Calculated properties

Crystal & Case & Theory & Remark & Defect formation energy in charge state -2 [eV] \\
\hline
Hf on Si's site near the interface of monoclinic HfO2(001) on amorphous SiO2 & 1.6 Å into the amorphous SiO2 from interface 2, at a site bonded to 4 O, Fermi level at the VBM of monoclinic HfO2, against hcp Hf and Si & r2SCAN & one site in one model; includes a wider rearrangement of the stack; not converged with the cell's size; not checked against measurements & 9.53 \\